Simulation summary

Cd3FeC4O12 [P-1, no. 2] by PBE+U => magnetic moment 0.20 Bohr magnetons per atom
Ru4Pd intermetallic [P-3m1, no. 164] by DFT (PBE) => crystal density 12.06 g/cc, mean distance to the closest neighbouring atom 2.651 angstrom, a-axis lattice constant 2.730 angstrom, length of lattice vector c 21.78 angstrom, mean bond length between the Pd site and its 12 nearest neighbours 2.765 angstrom